r2SCAN ΔSCF on r2SCAN+rVV10 geometries run on hydroxylated α-cristobalite SiO2(101) (single silanols, 4.9 OH/nm²), C atom (in C7H13N2Zr; bonded to 3 H and N; one of 2 alike) of the adsorbed product of the step O-Zr(C5H5)(NMe2)2* + NH3 → O-Zr(C5H5)(NH2)(NMe2)* + HNMe2 (earlier: ZrCp(NMe2)3 binds at O-H and loses NMe2 as HNMe2), adsorption density 0.61 nm⁻² (remark: its lab check passed, but had no case like this; the product may have lower forms) finished: EB(C 1s) (adsorbate-free surface E_vac = 0, calibrated to one experimental line) = 291.28 eV